First-principles data

Cs₂AgSnBr₅Cl (space group I4mm) by OFR2 -> theoretical band gap E_g 0.00 eV
AuCuSnTe₃ (space group P2₁/m), in the unit cell of AgCuSnTe₃ by HSE06 -> theoretical band gap E_g 0.00 eV
CoPSe (space group P2₁3) by rSCAN -> theoretical band gap E_g 1.10 eV
Ru₅Pt₂Si₂Ge₂ (space group P3m1), 10 GPa by r²SCAN -> theoretical band gap E_g 0.00 eV